Compound & Symmetry & Case & Functional & Electronic DOS in a window of about ±0.4 eV centered on the Fermi energy [states/eV per atom] \\
\hline
Mg₂ScPd₂ & P-3m1, No. 164 & Mg-site Zn, sublattice concentration 1/12 & HSE06 & 0.444 \\
Zr₃RuAl₃Ge₂ & P31m, No. 157 & - & PBEsol & 0.545 \\
HfZrCTe & P-3m1, No. 164 & - & HSE12 & 0.200 \\
Co₈PdS₈ & I4/mmm, No. 139 & Co-site Sn, sublattice concentration 1/16 & LDA & 0.645 \\